DFT results

WBaSe$_4$ (space group I4$_1$/amd) (+2% biaxial strain in the (001) plane, other dimensions held) was studied in DD-RSH-CAM, where its calculated energy band gap equals 2.37 eV.